Calculated properties

DFT-HSE06 run on V3O7F (Pmmn) finished: calculated band gap = 4.17 eV
r²SCAN+rVV10 run on CsRb₂Ag₂GaSeS₃ (No. 14) finished: formation energy = -0.96 eV per atom
Boltzmann equation in the hybrid HSE06 run on RhBO₃ (No. 167), temperature: 300 finished: mean lattice thermal conductivity in HSE06 at 300 K = 71.1 W/(m K), lattice thermal conductivity in its worst direction at 300 K by the Boltzmann equation in HSE06 = 64.52 W/(m K), ratio of the best direction's lattice thermal conductivity to the worst's at 300 K by the Boltzmann equation in HSE06 = 1.15, mean width of the phonons, as a share of their frequency, at 300 K by the Boltzmann equation in HSE06 = 0.53 %, share of the lattice thermal conductivity that is tunnelling between modes at 300 K by the Boltzmann equation in HSE06 = 0.43 %
r²SCAN, from the optical spectrum run on Ca₁₃Zr₂Ir₂ (No. 139), wavelength: 633, thickness: 10 finished: plasma energy of the free electrons = 1.81 eV
r²SCAN+D4 run on tantalum hemicarbide (No. 166), (101̄1) facet finished: surface energy = 2.46 J/m²
DFT-HSE06 run on Dy2Se3 (Pnma) (remark: 4f levels left out) finished: calculated band gap = 0.99 eV
r²SCAN+rVV10 run on Pb4AsP3 (P-3), (0001) surface finished: ionization energy = 4.32 eV
DFT-r2SCAN run on platinum digermanide (No. 225) finished: formation energy = -0.28 eV per atom
DFT-HSE06 run on Ag₂ZnSiO₄ (No. 20) finished: calculated least direct gap = 2.51 eV
DFT-r2SCAN run on Ti₄GeB₄N (No. 194) finished: phonon-limited resistivity at 300 K along the best direction in r2SCAN = 53.53 μΩ cm, ratio of the highest to the lowest resistivity by direction in r2SCAN = 1.20, phonon-limited resistivity at 77 K by Ziman's formula in r2SCAN = 3.50 μΩ cm, rise of the phonon-limited resistivity with temperature at 300 K = 0.465 % per K, Drude lifetime of the electrons at 300 K in r2SCAN = 12.4 fs, plasma energy in r2SCAN = 2.64 eV
DFT-r2SCAN run on Ni₂Ga (No. 62) finished: density = 9.11 g/cm³, cohesive energy = 4.38 eV/atom, states at Fermi level = 0.67 per eV per atom
DFT-r2SCAN run on Ti₃Nb₂Al (No. 65) finished: largest atomic moment = 0.69 μB, magnetisation = 0.00 T, size of the spin polarisation at Fermi level = 0.00 %, lead of parallel spins over the best other order = -22.3 meV per magnetic atom